* Sc2CuGeO5 (No. 156): HSE06 net spin moment 0.11 μ_B/atom
* Gd2Si2O7 (No. 12): HSE06 net spin moment 1.27 μ_B/atom